PET-OMat-S (machine-learned potential) run on Ta3Nb3Pt2 (space group Pmm2) finished: lowest optical phonon at the zone centre (negative if imaginary) = 80.59 cm⁻¹
PBEsol run on Mg5AgIn (space group P4/mmm) finished: lowest optical phonon at the zone centre (negative if imaginary) = 87.33 cm⁻¹